| Compound | Space group | System | Theory | Vacuum work function [eV] |
|---|---|---|---|---|
| MgAgAu<sub>4</sub> (001) | C2/m | AgAu<sub>2</sub>-terminated, with MgAu<sub>2</sub> beneath | DFT (r2SCAN) | 4.8 |
| AgAu3Zn2 | Cmmm | (010) surface, ending in Zn over Au | DFT (r2SCAN) | 4.8 |
| LiCaSi<sub>2</sub> (102) | Pnma | Ca-terminated, with Ca and Li beneath | DFT (r2SCAN) | 2.8 |
| beta′-AgZn (111) | - | Zn-terminated, with Ag beneath | DFT (r2SCAN) | 4.2 |